huntite-type YFe3B4O12 (R32) by r²SCAN+U -> elastic constant (C11) 343 GPa, elastic constant (C12) 185 GPa, elastic constant (C13) 109 GPa, elastic constant (C33) 219 GPa, elastic constant (C44) 50.1 GPa, elastic constant (C14) 28.8 GPa
CoBaOS (Cmcm) by r2SCAN -> elastic constant (C44) 27.8 GPa, elastic constant (C55) 28.5 GPa, elastic constant (C66) 57.6 GPa
Ga4Ba3O9 (P-1) by r2SCAN -> elastic constant (C45) 0.2 GPa, elastic constant (C46) -1.4 GPa, elastic constant (C56) 7.3 GPa
CuErSi (P63/mmc) by r2SCAN -> elastic constant (C11) 230 GPa, elastic constant (C12) 61.5 GPa, elastic constant (C13) 72.6 GPa, elastic constant (C33) 117 GPa, elastic constant (C44) 67.0 GPa